Simulation summary

Crystal & Space group & Case & Method & Remark & Result \\
\hline
CH3CNHCH2 adsorbed on Rh(111) & - & - & rev-vdW-DF2 & this method missed its lab check & energy of formation from CH$_{4}$(g), NH$_{3}$(g) and H$_{2}$(g) 2.17 eV \\
cubic Ru & Fm-3m & Hf solute atom at an Ru lattice site, coherent TB on (111), & r²SCAN & this method missed its lab check & change in fault energy per 1% of sites, estimated for a dilute random solid solution -1.0 mJ/m² \\
AlHI$_{2}$/Al$_{3}$Sc(111) with mixed Al/Sc termination & - & - & RPBE//rev-vdW-DF2 & the same calculation in rev-vdW-DF2 missed its lab check; some starts fell apart, so it may be short-lived & adsorption energy E$_{ads}$ (negative = bound) -1.23 eV; E$_{f}$ [reference phases: Al(s), HI(g), H$_{2}$(g)] -2.68 eV \\
scandium-doped wurtzite AlN (45.8% of cation sites) & - & stress-free, one quasi-random Al26Sc22N48 cell, single domain & GGA-PBEsol & functionals disagree widely & piezoelectric stress coefficient e$_{33}$ 4.01 C/m² \\